Calculated properties

* monazite-type LaVO4(011) with a face-centered cubic Ag(100) overlayer: r²SCAN+rVV10 shortest film–substrate distance 2.35 angstrom, dipole-induced potential shift at the interface 0.418 eV
* Ru(0001) in contact with CaTiO3(001): r²SCAN+rVV10 (remark: this method failed a lab check: a work of adhesion's change between two substrates) W_sep 1.41 J/m², work of adhesion W_ad (at most 2γ_metal) 1.41 J/m², contact angle θ 124 degrees